Computed values

Sc4HfN5 (space group No. 71) by DFT (r2SCAN) (remark: 100% if the elements aren't told apart) -> area fraction of the dominant facet family in the Wulff shape 67 %
PaAu2 (space group P6/mmm), (10-11) surface by r²SCAN+rVV10 -> E_vac − EF 3.89 eV